{"compound": "MnGaAlS4", "system": "sheet, +3% uniaxial strain in its plane, at right angles to a shortest lattice vector", "method": "DFT-PBEsol", "density of states within about 0.2 eV of the Fermi level [states/eV per atom]": 0.245, "spin polarisation near the Fermi level [%]": 21.21, "largest spin moment on one atom [μB]": 3.969}
{"compound": "PtNiGeSi", "space_group": "Pm", "system": "biaxial ε∥ = -1.5%, (001) plane", "method": "DFT-PBE", "density of states within about 0.2 eV of the Fermi level [states/eV per atom]": 0.373, "energy relative to the unstrained cell [meV/atom]": 5.104, "mean in-plane stress, positive in tension [GPa]": -3.735}